Computed values

With r²SCAN-D4//ωB97X-D3(BJ), we obtain for the gas-phase ion-pair formation e⁻ + Pt(MeCp)Me3 → Pt(MeCp)Me2⁺ + CH3⁻ + e⁻ (remark: not checked against measurements) a 0 K thermochemical threshold energy of 8.79 eV.